Calculated properties

At the RPA@r2SCAN level, BaSrCrNbO6 (F-43m, cubic) (no spin) shows a total energy with respect to the ferromagnetically initialized calculation of 1378 meV per Cr atom. At the PBEsol+U level, LaCrCl2F4 (I4/mmm, tetragonal) (spins alternating (110) planes) (remark: doubtful: it includes the strain energy of another functional's geometry) shows a total energy with respect to the ferromagnetically initialized calculation of -0.19 meV per Cr atom. According to HISS, CrPtF6 (P-1) (spins alternating (100) planes) (remark: doubtful: it includes the strain energy of another functional's geometry) has a total energy with respect to the ferromagnetically initialized calculation of -28.28 meV per Cr atom. At the DFT (LDA) level, ScCrO4 (I4_1/amd, tetragonal) (no spin) (remark: doubtful: it includes the strain energy of another functional's geometry) shows a total energy with respect to the ferromagnetically initialized calculation of 98.36 meV per Cr atom. According to optB88-vdW, β-chromium phosphate (spins alternating (010) planes) (remark: doubtful: it includes the strain energy of another functional's geometry) has a total energy with respect to the ferromagnetically initialized calculation of -10.12 meV per Cr atom. According to PBEsol+U, O3-lithium chromium oxide (no spin) (remark: doubtful: it includes the strain energy of another functional's geometry) has a total energy with respect to the ferromagnetically initialized calculation of 2689 meV per Cr atom. According to SCAN+rVV10, CrHfF6 (I4/mmm, tetragonal) (spins alternating (001) planes) (remark: doubtful: it includes the strain energy of another functional's geometry) has a total energy with respect to the ferromagnetically initialized calculation of -2.05 meV per Cr atom. According to r2SCAN+rVV10, PdCrSe4 (P2/m, monoclinic) (spins alternating (010) planes) (remark: doubtful: it includes the strain energy of another functional's geometry) has a total energy with respect to the ferromagnetically initialized calculation of 34.67 meV per Cr atom. According to hybrid DFT (HSE06), Sb2CrO2S3 (I4/mmm) (spins alternating (001) planes) (remark: doubtful: it includes the strain energy of another functional's geometry) has a total energy with respect to the ferromagnetically initialized calculation of 8.55 meV per Cr atom. According to hybrid DFT (HSE06), Zr2Nb3CrN6 (P3m1, trigonal) (no spin) (remark: doubtful: it includes the strain energy of another functional's geometry) has a total energy with respect to the ferromagnetically initialized calculation of 1427 meV per Cr atom. According to DFT (r2SCAN), Nb3CrC2N2 (P3m1, trigonal) (spins alternating (10-10) planes) (remark: doubtful: it includes the strain energy of another functional's geometry) has a total energy with respect to the ferromagnetically initialized calculation of 68.76 meV per Cr atom. According to LDA+U, cubic double perovskite Sr2CrNbO6 (no spin) (remark: doubtful: it includes the strain energy of another functional's geometry) has a total energy with respect to the ferromagnetically initialized calculation of 2525 meV per Cr atom. At the mBEEF level, Hf3Cr2In3 (Immm, orthorhombic) (no spin) (remark: doubtful: it includes the strain energy of another functional's geometry) shows a total energy with respect to the ferromagnetically initialized calculation of 542.6 meV per Cr atom. At the vdW-DF level, Hf2CrSi2 (C2/m, monoclinic) (no spin) (remark: doubtful: it includes the strain energy of another functional's geometry) shows a total energy with respect to the ferromagnetically initialized calculation of 94.53 meV per Cr atom. According to hybrid DFT (HSE06), Hf2Zr2CrN5 (Immm) (spins alternating (001) planes) (remark: doubtful: it includes the strain energy of another functional's geometry) has a total energy with respect to the ferromagnetically initialized calculation of 18.98 meV per Cr atom. At the r2SCAN+rVV10 level, La3Cr2N6 (I4/mmm, tetragonal) (no spin) (remark: doubtful: it includes the strain energy of another functional's geometry) shows a total energy with respect to the ferromagnetically initialized calculation of 215.6 meV per Cr atom. According to hybrid DFT (HSE06), CrGeO3 (Pmma, orthorhombic) (no spin) (remark: doubtful: it includes the strain energy of another functional's geometry) has a total energy with respect to the ferromagnetically initialized calculation of 3555 meV per Cr atom. At the DFT (LDA) level, CsRbMgCrH6 (P3m1, trigonal) (no spin) shows a total energy with respect to the ferromagnetically initialized calculation of 725.2 meV per Cr atom. According to rVV10, CrPd8 (I4/mmm, tetragonal) (spins alternating (101) planes) (remark: doubtful: it includes the strain energy of another functional's geometry) has a total energy with respect to the ferromagnetically initialized calculation of -44.14 meV per Cr atom. At the optPBE-vdW level, CsK2Cr3Te6 (C2/m, monoclinic) (no spin) (remark: doubtful: it includes the strain energy of another functional's geometry) shows a total energy with respect to the ferromagnetically initialized calculation of 1299 meV per Cr atom. At the DFT (r2SCAN) level, NaCrHfTe4 (Cm) (no spin) shows a total energy with respect to the ferromagnetically initialized calculation of 2134 meV per Cr atom. According to DFT (LDA), BaCrF6 (R-3m, rhombohedral) (no spin) (remark: doubtful: it includes the strain energy of another functional's geometry) has a total energy with respect to the ferromagnetically initialized calculation of 758.2 meV per Cr atom. According to DFT (r2SCAN), Ca2CrO4 (I4/mmm, tetragonal) (spins alternating (110) planes) (remark: doubtful: it includes the strain energy of another functional's geometry) has a total energy with respect to the ferromagnetically initialized calculation of 104.5 meV per Cr atom.